Calculations on the etch reaction YF3(s) + NH3(g) → YF3(NH3)(g) of YF3 (bulk) in Pnma with ωB97M-V//r2SCAN+rVV10 (remark: only r2SCAN+rVV10 has a lab check's verdict) yield an overall reaction energy per atom removed of 3.48 eV. With r2SCAN+rVV10, we obtain for the band of the C-H stretch of CH3 bonded to N (the highest in wavenumber of 3 such; 3 modes per cell) at the reacting site after the step N-H* + Hf(NMe2)4 → N-Hf(NMe2)3* + HNMe2 on AlN(10-10) with NH2 and H coadsorbed one per site on all first-layer Al and N atoms respectively (supercell cross-section 0.9 nm²) (remark: noisy force constants; the product may have lower forms) a harmonic wavenumber of the band's lowest mode of 3080 cm-1 and a harmonic wavenumber of the band's highest mode of 3102 cm-1. Calculations on a nickel interstitial defect (Ni_i) in rocksalt MgO with HSE (remark: a lower state may be missing; a further charge may be stable; a charge may not be stable; the carriers may be the host's own; this method missed its lab check) yield a highest stable charge of 3 e. Calculations on a Ga atom (neighbours O at 1.85, 1.90, 1.99 and 2.03 Å; nearest metal Ga at 2.73 Å; 1.8 Å from the defect) at an O vacancy (charge +1; the missing O was bonded to 3 Ga; nearest metals Ga at 1.8 Å, Ga at 2.0 Å, Ga at 2.2 Å, In at 3.3 Å and Ga at 3.4 Å) in amorphous In-Ga oxide (In:Ga = 1:2) with r²SCAN (remark: not checked against measurements; a learned potential made the glass; this method's Ga and In couplings were 30 to 70% too small in two measured radicals; the isotropic part lacks core polarization; this form is never the stable one in HSE06) yield an isotropic ⁶⁹Ga hyperfine coupling of 851 MHz, a principal ⁶⁹Ga hyperfine value (smallest in size) of 811 MHz, a principal ⁶⁹Ga hyperfine value (middle in size) of 813 MHz and a principal ⁶⁹Ga hyperfine value (largest in size) of 929 MHz.